First-principles data

## (0001) surface of ruthenium, initially bare, with 1.3 chlorine atoms added per square nanometer, recoil ejection of RuCl from the surface, kick along the outward normal to the group fragment of 1 Ru and 1 Cl as a whole with ligands that it shared with its neighbours, which has 9 Ru-Ru and 2 Cl-Ru bonds to the surface and whose Ru lies 1.95 Å below the highest atom, 0.76 nm² cell at 0 K
r²SCAN molecular dynamics results
remark: not checked against measurements
outward kinetic energy left to the fragment of 1 Ru and 1 Cl once it has escaped (estimated after a recoil of 8.844 eV): 0.02 eV
outward kinetic energy left to the fragment of 1 Ru and 1 Cl once it has escaped (estimated after a recoil of 9.33 eV): 0.30 eV
outward kinetic energy left to the fragment of 1 Ru and 1 Cl once it has escaped (estimated after a recoil of 12.38 eV): 3.48 eV